compound & system & method & remark & normal component of the electric field within the film (negative if directed against the polarisation) [MV/cm] \\
\hline
orthorhombic (Pca2_1) HfO$_{2}$(001) ferroelectric capacitor with N-terminated ZrN(111) electrodes at zero bias & 8-cation-layer film, NaCl-type ZrN coherently strained to it, single domain, atomically abrupt interfaces, cubic fluorite as the polarization reference & r2SCAN+rVV10 & not checked against measurements; the electrode is strained by up to 6.9%; an electrode reconstructed & 6.9 \\
shorted metal/Al$_{0.67}$Sc$_{0.33}$N/metal structure ((0001)-oriented wurtzite film, Re(0001) electrodes) & abrupt-interface single-domain model, film of 8 cation layers, zigzag-chain ordering of the minority cation, hcp Re coherently strained to the film & PBEsol in Quantum ESPRESSO on r2SCAN+rVV10 geometries & not checked against measurements & 0.7 \\
MFM capacitor at 0 V (ferroelectric: tetragonal P4mm PbTiO$_{3}$ (001), both electrodes: Pt (001)) & thickness 17 cation planes, terminated by TiO$_{2}$, in-plane biaxial strain -3%, face-centered cubic platinum strained to match the ferroelectric, abrupt junctions, single-domain state & RPBE on r2SCAN+rVV10 geometries & not checked against measurements & 0.6 \\
a shorted capacitor of wurtzite Al0.75Y0.25N (0001) between Si-ended CoSi2(111) electrodes & 8 cation planes thick, ordered alloy with zigzag chains of the rarer cation, fluorite-type CoSi2 strained to fit the film, abrupt single-domain model & RPBE on r2SCAN+rVV10 geometries & not checked against measurements; an electrode reconstructed & 3.0 \\
orthorhombic (Pca2_1) Hf$_{0.5}$Zr$_{0.5}$O$_{2}$(111) ferroelectric capacitor with Ru(0001) electrodes at zero bias & 6 cation planes thick, ordered alloy, hcp Ru strained to fit the film, abrupt single-domain model, polarization counted from cubic fluorite, with 1/4 O removed for each outermost cation at its top interface, polarized toward the top interface & RPBE on r2SCAN+rVV10 geometries & not checked against measurements & 0.4 \\
a shorted capacitor of polar (Pca21) Hf0.5Zr0.5O2 (001) between Ir(001) electrodes & 8 cation planes thick, ordered alloy, fcc Ir strained to fit the film, abrupt single-domain model, polarization counted from cubic fluorite & LDA on r2SCAN+rVV10 geometries & not checked against measurements; the electrode is strained by up to 7.4%; an electrode reconstructed & 2.4 \\
orthorhombic (Pca2_1) Hf$_{0.5}$Zr$_{0.5}$O$_{2}$(001) ferroelectric capacitor with Mo(110) electrodes at zero bias & single-domain ordered-alloy slab with 6 cation planes, bcc molybdenum strained to fit it, atomically abrupt interfaces, polarization measured from the cubic fluorite structure & RPBE on r2SCAN+rVV10 geometries & not checked against measurements; the film is so thin that its interfaces distort its middle & -1.1 \\
shorted PbTiO$_{3}$ FeCAP (P4mm phase, (001) orientation) with SrO-terminated SrRuO$_{3}$(001) on both sides & 9 cation planes thick, ending in TiO2, cubic perovskite SrRuO3 strained to fit the film, abrupt single-domain model, polarity named as it started & LDA on r2SCAN+rVV10 geometries & not checked against measurements; the film is so thin that its interfaces distort its middle; the film lost most of its polarization as it relaxed; sensitive to spin & -0.2 \\